Computed values

Task: estimate the HISS result for an O vacancy near the interface of monoclinic HfO2(001) on amorphous SiO2 (0.6 Å into the amorphous SiO2 from interface 1, at a site bonded to 1 Hf + 1 Si) (remark: one site in one model; shallow levels aren't counted).
Answer: stable charge q for EF at the VBM of monoclinic HfO2 2 e and thermodynamically stable charge q with EF at EC of monoclinic HfO2 -1 e

Q: What does PBE0-D3(BJ) on r2SCAN+rVV10 geometries give for one HCl molecule in hydrogenated amorphous carbon with 36 atomic percent hydrogen (simulated as C96H54) (at one cell's bottleneck, in a ring of 24 C atoms, centred 1.65 Å from the nearest atom of the undisturbed glass, closest contact H to C 1.62 Å) (remark: not checked against measurements; the glass is a bond-switching model; for the intact gas, which may also react with the glass; a lower path may be missing)?
A: The energy barrier for permeation from the gas phase to the highest saddle point on the most favourable path through the glass is 1.59 eV and the percolation barrier for diffusion through the glass, measured from the deepest site is 2.16 eV.

Q: What does RPBE//rev-vdW-DF2 give for the surface reaction Ir(C2H5)F5_ads → Ir(C2H4)F5_ads + H_ads on IrAl(110), Al/Ir termination (remark: the path may rise further; only an estimate, as no saddle converged; further bonds break past the saddle)?
A: The activation barrier relative to the adsorbed reactant is 0.58 eV.

Q: What does optB88-vdW//rev-vdW-DF2 give for SiBr2Cl2/NbSi2(10-12) (Si-terminated) (remark: the same calculation in rev-vdW-DF2 missed its lab check)?
A: The binding energy to the surface (negative if bound) is -0.59 eV and the reaction energy of formation from gaseous HCl, SiH4, HBr and H2 is -3.75 eV.

Q: What does rev-vdW-DF2 give for the band of the bend of SiH bonded to two Cl and Si (the lower in wavenumber of 2 such; one mode per cell) at the reacting site after the step SiH2Cl2(g) → SiHCl2* + H* (at the two atoms of one dimer (bare Si and bare Si)) on clean Si0.75Ge0.25(001)-2×1 (2.4 nm² cell) (remark: not checked against measurements; the product may have lower forms)?
A: The absolute IR intensity A per cell (E-field perpendicular to the surface) is 65 km/mol.

Q: What does LAK give for CdZr (P4/nmm) (r2SCAN structure)?
A: The ⟨vF⟩ is 5.67 ×10⁵ m/s.

Task: estimate the HSE06 ΔSCF on r2SCAN geometries result for an O atom (of a hydroxyl; neighbours In at 2.02 Å (which has 4 O), In at 2.12 Å (5 O); H at 0.996 Å; 1.0 Å from the defect) at interstitial H (charge +1; as a hydroxyl; nearest metals Zn at 2.4 Å, In at 2.5 Å, In at 2.7 Å, In at 2.7 Å and Zn at 3.6 Å) in amorphous InGaZnO4 with a low mass density of 5.24 g cm⁻³ (remark: a learned potential made the glass; without the cell's charged background, about 0.2 eV higher per unit of positive charge).
Answer: O 1s core-level binding energy shift relative to the O average in the defect-free film 0.94 eV

Q: What does CCSD(T)//ωB97X-D3(BJ) give for the gas-phase protolysis NbCl5 + HN(CH3)2 → Nb(N(CH3)2)Cl4 + HCl (remark: the same calculation in ωB97M-V missed its lab check on transition metals' reaction enthalpies)?
A: The enthalpy of reaction at 298 K is -15.3 kJ mol⁻¹.